Computed values

At the PBEsol on r2SCAN geometries level, scandium impurity atoms dissolved in hexagonal ZrB$_2$ [P6/mmm] (element-rich limits at μ$_i$ = μ$_i$(pure element) or where a vacancy formation energy reaches zero, other compounds neglected) (remark: the same calculation in r2SCAN missed its lab check; may not be converged with the cell's size; this route is in doubt) shows an equilibrium activation energy of diffusion by Zr vacancies, from its most stable site (Zr-rich) of 11.91 eV and an equilibrium activation energy of diffusion by Zr vacancies, from its most stable site (B-rich) of 8.67 eV.

According to PBEsol on r2SCAN geometries, hafnium impurity atoms dissolved in cubic ZrN [Fm$\bar{3}$m] (element-rich limits at μ$_i$ = μ$_i$(pure element) or where a vacancy formation energy reaches zero, other compounds neglected) (remark: the same calculation in r2SCAN missed its lab check) has an equilibrium activation energy of diffusion by Zr vacancies, from its most stable site (Zr-rich) of 7.62 eV and an equilibrium activation energy of diffusion by Zr vacancies, from its most stable site (N-rich) of 4.64 eV.

At the RPBE on r2SCAN geometries level, copper impurity atoms dissolved in orthorhombic ZrSi$_2$ [Cmcm] (element-rich limits at μ$_i$ = μ$_i$(pure element) or where a vacancy formation energy reaches zero, other compounds neglected) (remark: the same calculation in r2SCAN missed its lab check) shows an equilibrium activation energy of diffusion by Zr vacancies, from its most stable site (Zr-rich) of 10.12 eV, an equilibrium activation energy of diffusion by Si vacancies, from its most stable site (Zr-rich) of 1.30 eV, an equilibrium activation energy of diffusion by Zr vacancies, from its most stable site (Si-rich) of 5.97 eV and an equilibrium activation energy of diffusion by Si vacancies, from its most stable site (Si-rich) of 2.13 eV.